Q: What does rev-vdW-DF2 give for SiH3 adsorbed on Si-terminated CoSi2(111) precovered with 3.4 (EtCp) per nm² (1.49 nm² cell) (remark: the surface itself rearranges; the layer has a lower arrangement that the search missed)?
A: The minimum adsorbate–surface Si–Co distance is 2.34 Å, the shortest bond from adsorbate Si to surface Si is 2.76 Å and the longest silicon-hydrogen bond length in the adsorbate is 1.52 Å.